First-principles data

Task: estimate the PET-MAD-S 1.6 (machine-learned potential) result for HfTi2Al4 (space group I4/mmm).
Answer: incompressibility 107 GPa

Task: estimate the GGA-PBEsol result for hexagonal CaScB4 (space group P6/mmm).
Answer: incompressibility 159 GPa

Task: estimate the r²SCAN result for monoclinic Ca2AgAuO4 (space group C2/m).
Answer: incompressibility 106 GPa

Q: What does GGA-PBEsol give for trigonal NaSrAlF6 (space group P312)?
A: The incompressibility is 61 GPa.